compound, system, functional, remark, Gibbs energy rise at 25 °C (between the two points that set ωB97M-V's barrier) [kJ/mol]
the aqueous cleavage of the Si-N bond of Si(NH2)2F-NHSiH3 (a cluster model of silicon nitride) by H2O2 (keeping its O-O bond), "3 further explicit waters, etchant at 1 mol/L, associative path", B3LYP-D4/C-PCM, "this method missed its lab check; probably overstates the barrier, as another protonated group would leave first; ωB97M-V's Si-N barriers are far below those from measured etch rates", 45.5
Cl⁻-induced scission of the Al–O bond of Al(OH)2(H2O)-OSi(OH)3 (a model cluster for Al silicate) in water, "microsolvated by 3 extra waters, 1 mol/L etchant, metal binds the entering ligand first", B3LYP-D4/C-PCM, "this method missed its lab check; the metal has fewer neighbors than in many solids, so may react far more easily than its film; the metal may hold too few waters; ωB97M-V's barriers on metals are below measured ones; forms with a further bridge, which can be much lower, were left out", 64.6
the aqueous cleavage of the Ge-Si bond of GeH2(SiH3)-SiH3 (a cluster model of SiGe) by two HF, "3 further explicit waters, etchant at 1 mol/L, its parts already together, direct path with no adduct", B3LYP-D4/C-PCM, this method missed its lab check; ωB97M-V's barriers for Ge and SiGe are far above those from measured etch rates, 186.3
"aqueous Si(OSiH3)(OH)2-OSiH3 + H2SO4 reaction (Si–O cleavage, SiO2 cluster model)", "associative mechanism, 3 additional explicit waters, preformed etchant complex at 1 mol/L", B3LYP-D4/C-PCM, this method missed its lab check, 68.4